## CoPtB (space group Fdd2)
r2SCAN results
calculated E_gap with SO coupling: 0.00 eV

## CuCrGeS4 (space group Imma)
r2SCAN with spin–orbit coupling results
MAE/V: 0.022 MJ/m³
E_MCA: 0.017 meV per magnetic atom

## SrTiPd2 (space group P4/mmm)
r2SCAN results
unscreened plasma frequency: 3.82 eV
rms electron group velocity at E_F: 3.92 ×10⁵ m/s
product of resistivity and mean free path: 14.5 ×10⁻¹⁶ Ω m²
minimum plasma frequency: 2.57 eV
maximum plasma frequency: 4.31 eV
figure of merit ρλ along the optimal transport axis: 12.4 ×10⁻¹⁶ Ω m²

## NbSn (space group Cmcm)
r2SCAN results
Nb-4d N(E_F) per eV per Nb atom: 0.74
Sn-5s N(E_F) per eV per Sn atom: 0.017
Sn-5p N(E_F) per eV per Sn atom: 0.17